Q: What does PBEsol ΔSCF on r²SCAN geometries give for a nearest-neighbor Ga_{Si}–P_{Si} pair in α-quartz silica [P3221] (charge 0, atom: Ga with 4 O at 1.78 to 1.90 Å, part of the defect) (remark: such values missed their lab check, which had only other elements)?
A: The Ga 2p core-level binding energy shift relative to substitutional Ga on the Si site in charge state -1 is 1.32 eV.

Q: What does PBEsol give for tetragonal (P42/nmc) HfO2 with Sc on 9.38% of the cation sites and P on 9.38% of the cation sites (stress-free, one quasi-random Hf26Sc3P3O64 cell) (remark: not checked against measurements; the tetragonal cell is distorted, and is tetragonal only on average)?
A: The minimum pseudocubic lattice parameter is 5.005 Å, the length of the middle pseudocubic axis is 5.096 Å and the longest pseudocubic lattice constant is 5.159 Å.

Q: What does rev-vdW-DF2 give for an ordered monolayer of the phosphonic acid C4H11O3P (R-PO(OH)2 → RPO3H* + ½ H2, R = butyl) on clean ruthenium (0001) surface (remark: this kind of calculation missed its lab check)?
A: The surface coverage that minimizes the energy per molecule (out of 3.17, 3.97 and 4.54) is 4.54 molecules/nm².

Task: estimate the HSE06 on r²SCAN geometries result for an In atom (neighbours O at 2.14, 2.16, 2.20, 2.35 and 2.54 Å; nearest metal In at 3.05 Å; 2.26 Å from the defect) with the most spin in its sphere at an O vacancy (charge +1; the missing O was bonded to 4 In; nearest metals In at 2.2 Å, In at 2.3 Å, In at 2.3 Å, Ga at 3.3 Å and Ga at 3.6 Å) in a-In-Ga-O (cation ratio In:Ga = 1:2) (remark: not checked against measurements; a learned potential made the glass; it may ionize in a larger cell; this method's Ga and In couplings were 30 to 70% too small in two measured radicals; the isotropic part lacks core polarization; this form is never the stable one in HSE06).
Answer: isotropic part of the ¹¹⁵In hyperfine tensor 2717 MHz, ¹¹⁵In hyperfine interaction along the principal axis of weakest coupling 2673 MHz, ¹¹⁵In HFCC (intermediate-magnitude principal component) 2675 MHz and strongest principal hyperfine coupling to the indium-115 nucleus 2805 MHz

Task: estimate the DD-PBE0 result for an O2_i molecule in a-In-Ga-Zn-O at an In:Ga:Zn atomic ratio of 2:1:2 (next to a cavity, relaxed structure at charge 0: triplet O2 bound to Zn through one O at 2.36 Å, second O not metal-bound) (remark: a learned potential made the glass; not checked against measurements, and a related check on crystals missed; one site in one model).
Answer: transition level (-2/0) below Ec 0.64 eV, acceptor level (-1/0) below Ec 0.73 eV and double acceptor level (-2/-1) below Ec 0.55 eV

Q: What does ωB97M-V//r²SCAN+rVV10 give for the reaction AlH2* + F* + H2(g) → AlH3* + HF(g) at a top Al atom (originally bonded to 2 O and 2 F) on a-Al2O3 with an areal fluorine density of 7.2×10¹⁴ cm⁻² (periodic surface cell, 1.11 nm² in area) (remark: not checked against measurements; a state may be metastable; one patch of a glass that a learned potential made; the surface is metastable, as it has a lower form)?
A: The ligand-uptake reaction energy is 2.53 eV.

Task: estimate the r²SCAN+rVV10 result for Mg-substituted wurtzite ZnO (25% cation-site substitution) (fully relaxed, one Zn36Mg12O48 SQS, uniform switching through the layered hexagonal (P6_3/mmc) structure) (remark: this method missed its lab check; real films switch at far lower fields).
Answer: forward-switching intrinsic Ec, from the steepest gradient of the energy–polarization path 13.5 MV/cm and intrinsic coercive field for backward switching, from the steepest slope of the energy path 13.5 MV/cm

Q: What does r²SCAN give for lead-doped silicon (Fd-3m) with a substitutional dopant concentration of 7.7×10²⁰ cm⁻³ (1.56 at.%) (neutral dopants on a regular lattice, r2SCAN cell of the dopant-free crystal, SOC off) (remark: not checked against measurements)?
A: The relative conduction band velocity at EF assuming one electron per dopant (doped over undoped, with the dopant-array band-folding correction) is 1, the Bloch spectral weight of the unfolded CB where EF would lie if each dopant donated one electron is 94 %, the lead admixture in the conduction band at the level reached if each dopant gave one electron is 2.6 % and the host CB weight on the substitution site before doping (at EF for one electron per dopant) is 1.6 %.

Q: What does PBE0-D3(BJ)//ωB97X-D3(BJ) give for the gas-phase dissociation 1,4-C6H4(NH2)2 → C6H7N2 (SMILES [NH]c1ccc(N)cc1) + H (parent molecule: 1,4-diaminobenzene) (remark: not checked against measurements)?
A: The bond dissociation energy (BDE) at 0 K is 3.52 eV.

Q: What does transition-state theory on optB88-vdW//r²SCAN+rVV10 give for tricarbonyl(trimethylenemethane)ruthenium adsorbed on a full inhibitor layer of bis(dimethylamino)dimethylsilane (bound by SiMe2(NMe2)2 + H* → SiC4H12N* + C2H7N; 2.0 per nm²) on beta-Si3N4 (0001) with 6.0 OH and 6.0 NH groups per nm² (10 Pa gas pressure, 1.50 nm² cell) (remark: not checked against measurements; the slab has a lower form; with estimated vibrations)?
A: The base-10 logarithm of the equilibrium fractional coverage of the intact adsorbate at 250 °C, without reactions is -9.0.

Task: estimate the r²SCAN+rVV10 result for the reaction Al-O + HF → Al-F + H-O of one molecule with one Al-O bond in amorphous Al2SiO5 (at one 1.8 Å bond picked as typical, with the attacked Al bonded to 4 O, and the leaving O to 1 Si and 2 Al at angles of 92° and 138° to the bond, before the molecule comes) (remark: a learned potential made the glass).
Answer: q_Bader(attacked Al) 2.49 e and Bader effective charge of the departing O atom -1.67 e

Task: estimate the rev-vdW-DF2 result for CH3CH(CH3)OH(a) → CH3CH(CH3)O(a) + H(a) on the Mo(110) facet.
Answer: O-H bond length in the transition state (breaking bond) 1.18 Å, magnitude of the TS imaginary frequency with the slab atoms held fixed 1031 1/cm, net Bader charge on the adsorbate in the activated complex -0.37 e and change in forward activation energy on including zero-point energy -0.18 eV